Calculated properties

PW6B95-D3(BJ)//ωB97X-D3(BJ) run on the reactant complex of the gas-phase oxidative addition IrCl3 + Si2H6 → Ir(SiH3)2Cl3, triplet (remark: not checked against measurements; strong spin-orbit coupling is left out) finished: enthalpy relative to the separated reactants at 298 K = -128.6 kJ mol⁻¹
PW6B95-D3(BJ)//ωB97X-D3(BJ) run on the gas-phase insertion SiH(N(CH3)2)3 + SiF2 → CH3N(CH3)Si(N(CH3)2)(SiHF2)N(CH3)CH3 finished: heat of reaction ΔH at 298 K = -120.8 kJ mol⁻¹
r²SCAN+rVV10 run on polar orthorhombic (Pca21) Hf0.5Zr0.5O2 with Ba on 3.12% of the cation sites and W on 3.12% of the cation sites, no applied stress, one quasirandom Hf15Zr15BaWO64 supercell, single-domain homogeneous reversal, Pbcm-mediated, O crossing from one side of the cation planes to the other finished: average anion displacement relative to the cations = 0.700 Å, path-averaged Z* per anion = -2.04 e
ωB97M-V/SMD//B3LYP-D4 run on the aqueous reaction Si(OH)2(NHSiH3)(OP(O)(OH)2) + H2O2 → SiH3(NH2) + Si(OH)2(OOH)(OP(O)(OH)2), undissociated molecules at 1 mol/L in pure water, no explicit solvent (remark: checked against only a few measurements) finished: Gibbs free energy change for the reaction at 25 °C = -10.5 kJ mol⁻¹, electronic reaction energy = -6.1 kJ mol⁻¹
r2SCAN run on amorphous indium-zinc oxide (2:1 In:Zn), O atom (bonded to 4 In; 3.62 Å from the defect) at an O vacancy holding two H (charge +2; as one H on metal and a hydroxyl; the missing O was bonded to 1 In and 2 Zn; nearest metals Zn at 1.7 Å, In at 2.1 Å, Zn at 2.5 Å, In at 3.4 Å and In at 3.5 Å) (remark: such values missed their lab check; a learned potential made the glass) finished: ¹⁷O QCC (C_Q) = 2.33 MHz, asymmetry η_Q of the quadrupole coupling tensor = 0.41
ωB97M-V/SMD//B3LYP-D4 run on the second intermediate in the aqueous cleavage of the Si-C bond of Si(OH)F2-CH3 (a cluster model of a low-k organosilicate) by F⁻ with NH4⁺, 3 further explicit waters, etchant at 1 mol/L, its parts already together, associative path; at this point: adduct finished: bond order (Wiberg) of the Si–C linkage to the departing fragment = 0.71, intrinsic atomic orbital partial charge on the central silicon atom = 1.81 e, IAO partial charge of the leaving carbon atom = -0.93 e
LAK on r²SCAN geometries run on amorphous indium-gallium oxide (1:5 In:Ga), O atom (bonded to 1 In and 2 Ga; 3.40 Å from the defect) at interstitial H (charge -1; as a hydroxyl; nearest metals Ga at 2.3 Å, Ga at 2.5 Å, Ga at 2.6 Å, Ga at 2.7 Å and Ga at 2.9 Å) (remark: such values missed their lab check; a learned potential made the glass; metals trap two of the electrons, and in HSE06 such forms are almost never as stable as charge +1; includes a lasting rearrangement of the glass) finished: ¹⁷O QCC (C_Q) = 6.16 MHz
transition-state theory with Eckart tunneling on PBE0-D3(BJ)//ωB97X-D3(BJ) run on the gas-phase protolysis Al(CH3)2Cl + (CH3)2NNH2 → Al(CH3N(CH3)NH)(CH3)Cl + CH4 (remark: the same calculation in ωB97M-V missed its lab check on rates) finished: log10 k at 100 °C (high-pressure limit, k in cm³ molecule⁻¹ s⁻¹) = -15.8, log10 k at 200 °C (high-pressure limit, k in cm³ molecule⁻¹ s⁻¹) = -15.8, log10 k at 300 °C (high-pressure limit, k in cm³ molecule⁻¹ s⁻¹) = -15.7, log10 k at 400 °C (high-pressure limit, k in cm³ molecule⁻¹ s⁻¹) = -15.6